DFT results

Q: What does SevenNet-l3i5 (machine-learned potential) give for Mg2HfSiAs4 (space group I-4)?
A: The polycrystalline shear modulus in the Voigt-Reuss-Hill approximation is 12.30 GPa, the Young's modulus (Voigt–Reuss–Hill average) is 34.23 GPa, the frequency of the highest optical mode at Γ in the computed cell is 343.3 cm-1, the enthalpy of mixing ΔH_mix from the I-42d end members MgSiAs2 and MgHfAs2 is 20.39 meV per atom, the VRH Poisson's ratio is 0.392 and the polycrystalline longitudinal sound velocity is 3.968 km s⁻¹.

Q: What does PET-OMat-S (machine-learned potential) give for monoclinic Fe3Ni2Au3 (space group P2/m)?
A: The polycrystalline shear modulus in the Voigt-Reuss-Hill approximation is 49.59 GPa, the Young's modulus (Voigt–Reuss–Hill average) is 133.3 GPa and the frequency of the highest optical mode at Γ in the computed cell is 246.1 cm-1.

Q: What does MACE-MPA-0 (machine-learned potential) give for Ta3CoW2Mo3 (space group R3)?
A: The polycrystalline shear modulus in the Voigt-Reuss-Hill approximation is 90.03 GPa, the Young's modulus (Voigt–Reuss–Hill average) is 242.3 GPa, the frequency of the highest optical mode at Γ in the computed cell is 206.2 cm-1 and the enthalpy of mixing ΔH_mix from the P3m1 end members TaWMo and TaCoMo is 25.00 meV per atom.

Q: What does MACE-MPA-0 (machine-learned potential) give for CoNiAl2 (space group P21)?
A: The polycrystalline shear modulus in the Voigt-Reuss-Hill approximation is 82.54 GPa and the Young's modulus (Voigt–Reuss–Hill average) is 210.5 GPa.

Q: What does SevenNet-0 (machine-learned potential) give for triclinic Sr4Hf3NbO12 (space group P-1)?
A: The polycrystalline shear modulus in the Voigt-Reuss-Hill approximation is 66.83 GPa, the Young's modulus (Voigt–Reuss–Hill average) is 174.6 GPa, the frequency of the highest optical mode at Γ in the computed cell is 736.7 cm-1, the enthalpy of mixing ΔH_mix from the Pnma end members SrHfO3 and SrNbO3 is 24.76 meV per atom, the VRH Poisson's ratio is 0.306 and the polycrystalline longitudinal sound velocity is 5.836 km s⁻¹.

Q: What does PET-OMat-S+D3(BJ) (machine-learned potential) give for orthorhombic Cd4HgTe3Se2 (space group Imm2)?
A: The polycrystalline shear modulus in the Voigt-Reuss-Hill approximation is 12.34 GPa, the Young's modulus (Voigt–Reuss–Hill average) is 33.76 GPa, the frequency of the highest optical mode at Γ in the computed cell is 185.0 cm-1, the enthalpy of mixing ΔH_mix from the Imm2 end members Cd4HgTe5 and Cd4HgSe5 is 8.345 meV per atom, the VRH Poisson's ratio is 0.368 and the polycrystalline longitudinal sound velocity is 3.107 km s⁻¹.

Q: What does r²SCAN+D3(BJ) give for Sc3In2GaN6 (space group R3)?
A: The polycrystalline shear modulus in the Voigt-Reuss-Hill approximation is 53.08 GPa, the Young's modulus (Voigt–Reuss–Hill average) is 142.2 GPa, the frequency of the highest optical mode at Γ in the computed cell is 633.9 cm-1, the enthalpy of mixing ΔH_mix from the P3m1 end members ScInN2 and ScGaN2 is -9.621 meV per atom, the VRH Poisson's ratio is 0.339 and the polycrystalline longitudinal sound velocity is 6.524 km s⁻¹.

Task: estimate the PET-OMAD-S (machine-learned potential) result for monoclinic TaNb2MoAs8 (space group Cm).
Answer: polycrystalline shear modulus in the Voigt-Reuss-Hill approximation 77.54 GPa, Young's modulus (Voigt–Reuss–Hill average) 194.5 GPa and VRH Poisson's ratio 0.254

Task: estimate the Stillinger-Weber (force field) result for monoclinic HgZn3Te2Se2 (space group Cm).
Answer: polycrystalline shear modulus in the Voigt-Reuss-Hill approximation 25.96 GPa, Young's modulus (Voigt–Reuss–Hill average) 68.83 GPa, frequency of the highest optical mode at Γ in the computed cell 307.5 cm-1, enthalpy of mixing ΔH_mix from the Cm end members HgZn3Se4 and HgZn3Te4 24.05 meV per atom, VRH Poisson's ratio 0.326 and polycrystalline longitudinal sound velocity 3.998 km s⁻¹

Q: What does DFT (PBEsol) give for orthorhombic RuNiGe2 (space group Pmn21)?
A: The polycrystalline shear modulus in the Voigt-Reuss-Hill approximation is 88.23 GPa, the Young's modulus (Voigt–Reuss–Hill average) is 227.8 GPa, the VRH Poisson's ratio is 0.291, the polycrystalline longitudinal sound velocity is 5.735 km s⁻¹, the polycrystalline transverse sound velocity is 3.114 km s⁻¹ and the θD^el is 430.0 K.

Q: What does SevenNet-l3i5 (machine-learned potential) give for Fe2CoNi (space group Pmmm)?
A: The polycrystalline shear modulus in the Voigt-Reuss-Hill approximation is 68.76 GPa, the Young's modulus (Voigt–Reuss–Hill average) is 186.8 GPa, the VRH Poisson's ratio is 0.359, the polycrystalline longitudinal sound velocity is 6.121 km s⁻¹, the polycrystalline transverse sound velocity is 2.873 km s⁻¹ and the θD^el is 427.4 K.

Task: estimate the DFT (PBEsol) result for cubic In4P3Sb (space group P-43m).
Answer: polycrystalline shear modulus in the Voigt-Reuss-Hill approximation 27.10 GPa, Young's modulus (Voigt–Reuss–Hill average) 70.40 GPa, elastic constant C11 82.58 GPa, elastic constant C12 46.15 GPa, elastic constant C44 35.37 GPa and VRH Poisson's ratio 0.299

Task: estimate the SevenNet-0+D3(BJ) (machine-learned potential) result for trigonal MgCd2Cl6 (space group P-31m).
Answer: polycrystalline shear modulus in the Voigt-Reuss-Hill approximation 9.41 GPa, Young's modulus (Voigt–Reuss–Hill average) 24.21 GPa, frequency of the highest optical mode at Γ in the computed cell 248.6 cm-1, enthalpy of mixing ΔH_mix from the P-3m1 end members MgCl2 and CdCl2 5.338 meV per atom and VRH Poisson's ratio 0.286

Task: estimate the PET-MAD-S 1.6 (machine-learned potential) result for cubic Y3LuN4 (space group Pm-3m).
Answer: polycrystalline shear modulus in the Voigt-Reuss-Hill approximation 127.2 GPa, Young's modulus (Voigt–Reuss–Hill average) 298.2 GPa, frequency of the highest optical mode at Γ in the computed cell 446.8 cm-1, enthalpy of mixing ΔH_mix from the Fm-3m end members YN and LuN 15.50 meV per atom, VRH Poisson's ratio 0.172 and polycrystalline longitudinal sound velocity 6.690 km s⁻¹

Q: What does MACE-MPA-0 (machine-learned potential) give for monoclinic Hf2TiCo3Ge2Si (space group Pm)?
A: The polycrystalline shear modulus in the Voigt-Reuss-Hill approximation is 79.61 GPa, the Young's modulus (Voigt–Reuss–Hill average) is 207.2 GPa, the frequency of the highest optical mode at Γ in the computed cell is 377.0 cm-1 and the enthalpy of mixing ΔH_mix from the P3 end members Ti3Co3Ge2Si and Hf3Co3Ge2Si is 1.307 meV per atom.

Q: What does PET-OMat-S (machine-learned potential) give for CaMnCoP2 (space group I-4m2)?
A: The polycrystalline shear modulus in the Voigt-Reuss-Hill approximation is 70.79 GPa, the Young's modulus (Voigt–Reuss–Hill average) is 161.1 GPa, the elastic constant C11 is 234.4 GPa, the elastic constant C12 is 58.74 GPa, the elastic constant C13 is 36.93 GPa and the elastic constant C33 is 65.18 GPa.

Q: What does PET-OMAD-S (machine-learned potential) give for Li2MgAg4Zn (space group R-3m)?
A: The polycrystalline shear modulus in the Voigt-Reuss-Hill approximation is 18.39 GPa and the Young's modulus (Voigt–Reuss–Hill average) is 50.55 GPa.

Task: estimate the MACE-MPA-0 (machine-learned potential) result for orthorhombic CoNi2Cu3 (space group Pmmm).
Answer: polycrystalline shear modulus in the Voigt-Reuss-Hill approximation 75.18 GPa, Young's modulus (Voigt–Reuss–Hill average) 196.6 GPa, VRH Poisson's ratio 0.307, polycrystalline longitudinal sound velocity 5.513 km s⁻¹, polycrystalline transverse sound velocity 2.908 km s⁻¹ and θD^el 429.8 K

Q: What does PET-MAD-S 1.6+D3(BJ) (machine-learned potential) give for orthorhombic HfZrSi2S2 (space group Imma)?
A: The polycrystalline shear modulus in the Voigt-Reuss-Hill approximation is 89.42 GPa, the Young's modulus (Voigt–Reuss–Hill average) is 219.1 GPa, the frequency of the highest optical mode at Γ in the computed cell is 395.5 cm-1, the enthalpy of mixing ΔH_mix from the P4/nmm end members ZrSiS and HfSiS is -1.388 meV per atom, the VRH Poisson's ratio is 0.225 and the polycrystalline longitudinal sound velocity is 6.216 km s⁻¹.

Task: estimate the PET-MAD-S 1.6 (machine-learned potential) result for tetragonal AgCu2AuSn2 (space group I4mm).
Answer: polycrystalline shear modulus in the Voigt-Reuss-Hill approximation 24.75 GPa, Young's modulus (Voigt–Reuss–Hill average) 67.61 GPa, elastic constant C11 106.7 GPa, elastic constant C12 55.19 GPa, elastic constant C13 76.47 GPa and elastic constant C33 154.2 GPa

Task: estimate the MACE-MPA-0 (machine-learned potential) result for monoclinic Zr4PtZn (space group C2/m).
Answer: polycrystalline shear modulus in the Voigt-Reuss-Hill approximation 50.52 GPa and Young's modulus (Voigt–Reuss–Hill average) 134.3 GPa

Task: estimate the MACE-MPA-0 (machine-learned potential) result for tetragonal Cr4FeRu3N2 (space group I4/mmm).
Answer: polycrystalline shear modulus in the Voigt-Reuss-Hill approximation 127.2 GPa, Young's modulus (Voigt–Reuss–Hill average) 323.8 GPa, frequency of the highest optical mode at Γ in the computed cell 534.1 cm-1, VRH Poisson's ratio 0.272, polycrystalline longitudinal sound velocity 6.711 km s⁻¹ and polycrystalline transverse sound velocity 3.753 km s⁻¹

Q: What does PET-OMAD-S (machine-learned potential) give for rhombohedral AuInTe2 (space group R3m)?
A: The polycrystalline shear modulus in the Voigt-Reuss-Hill approximation is 11.80 GPa, the Young's modulus (Voigt–Reuss–Hill average) is 32.62 GPa, the elastic constant C11 is 75.41 GPa, the elastic constant C12 is 50.23 GPa, the elastic constant C13 is 27.42 GPa and the elastic constant C33 is 64.32 GPa.

Q: What does PET-OMAD-S (machine-learned potential) give for rhombohedral Ga2Al3As4Sb (space group R3m)?
A: The polycrystalline shear modulus in the Voigt-Reuss-Hill approximation is 33.17 GPa, the Young's modulus (Voigt–Reuss–Hill average) is 84.06 GPa, the elastic constant C11 is 108.0 GPa, the elastic constant C12 is 37.10 GPa, the elastic constant C13 is 31.91 GPa and the elastic constant C33 is 123.6 GPa.

Q: What does SevenNet-l3i5 (machine-learned potential) give for tetragonal Zr2GeSiO8 (space group I-4)?
A: The polycrystalline shear modulus in the Voigt-Reuss-Hill approximation is 81.51 GPa, the Young's modulus (Voigt–Reuss–Hill average) is 217.1 GPa, the elastic constant C11 is 360.9 GPa, the elastic constant C12 is 178.6 GPa, the elastic constant C13 is 145.2 GPa and the elastic constant C33 is 294.3 GPa.

Task: estimate the MACE-MPA-0+D3(BJ) (machine-learned potential) result for rhombohedral CdInAlO4 (space group R3m).
Answer: polycrystalline shear modulus in the Voigt-Reuss-Hill approximation 38.96 GPa, Young's modulus (Voigt–Reuss–Hill average) 107.6 GPa, elastic constant C11 204.9 GPa, elastic constant C12 110.8 GPa, elastic constant C13 113.3 GPa and elastic constant C33 289.4 GPa

Task: estimate the PET-OMAD-S (machine-learned potential) result for W3Ta2MoB2P2 (space group Pm) (remark: doubtful: it relaxed to a cell whose proportions differ from the given one's by over 8%).
Answer: polycrystalline shear modulus in the Voigt-Reuss-Hill approximation 102.5 GPa, Young's modulus (Voigt–Reuss–Hill average) 272.0 GPa, frequency of the highest optical mode at Γ in the computed cell 588.9 cm-1 and enthalpy of mixing ΔH_mix from the Amm2 end members W3Mo3B2P2 and W3Ta3B2P2 -1.733 meV per atom

Task: estimate the SevenNet-l3i5 (machine-learned potential) result for Zn3Si2GeP6 (space group P31m).
Answer: polycrystalline shear modulus in the Voigt-Reuss-Hill approximation 25.07 GPa, Young's modulus (Voigt–Reuss–Hill average) 66.02 GPa, elastic constant C11 87.80 GPa, elastic constant C12 45.83 GPa, elastic constant C13 37.52 GPa and elastic constant C33 127.4 GPa

Q: What does MACE-MPA-0 (machine-learned potential) give for tetragonal Sc3P2 (space group P4/m)?
A: The polycrystalline shear modulus in the Voigt-Reuss-Hill approximation is 55.96 GPa, the Young's modulus (Voigt–Reuss–Hill average) is 139.4 GPa, the elastic constant C11 is 173.6 GPa, the elastic constant C12 is 63.56 GPa, the elastic constant C13 is 49.88 GPa and the elastic constant C33 is 151.3 GPa.

Task: estimate the SevenNet-0+D3(BJ) (machine-learned potential) result for trigonal In3GaSe2S2 (space group P3m1).
Answer: polycrystalline shear modulus in the Voigt-Reuss-Hill approximation 14.62 GPa, Young's modulus (Voigt–Reuss–Hill average) 38.43 GPa, elastic constant C11 75.18 GPa, elastic constant C12 31.90 GPa, elastic constant C13 13.41 GPa and elastic constant C33 52.70 GPa

Task: estimate the GFN1-xTB (tight binding) result for zinc-blende SiGe.
Answer: polycrystalline shear modulus in the Voigt-Reuss-Hill approximation 38.95 GPa, Young's modulus (Voigt–Reuss–Hill average) 99.86 GPa, elastic constant C11 114.2 GPa, elastic constant C12 57.37 GPa, elastic constant C44 48.11 GPa and VRH Poisson's ratio 0.282

Q: What does MACE-MPA-0 (machine-learned potential) give for ZrPtGe2 (space group Pmma)?
A: The polycrystalline shear modulus in the Voigt-Reuss-Hill approximation is 47.65 GPa, the Young's modulus (Voigt–Reuss–Hill average) is 126.7 GPa, the frequency of the highest optical mode at Γ in the computed cell is 215.1 cm-1, the VRH Poisson's ratio is 0.329, the polycrystalline longitudinal sound velocity is 4.303 km s⁻¹ and the polycrystalline transverse sound velocity is 2.171 km s⁻¹.